Simulation summary

| Compound | Symmetry | Case | Functional | Result |
|---|---|---|---|---|
| Ta7MoSi4 | C2 | middle pair | r²SCAN+SOC | density of states N(E) averaged over approximately EF ± 0.4 eV 0.539 states/eV per atom; pair interaction energy E_int (negative values indicate attraction) -0.076 eV |
| ordered HfPtSe2.5Te1.5 | Pm, No. 6 | antimony on the selenium site (site 3 of 5), sublattice concentration 1/10 | r²SCAN-L | density of states N(E) averaged over approximately EF ± 0.4 eV 0.254 states/eV per atom |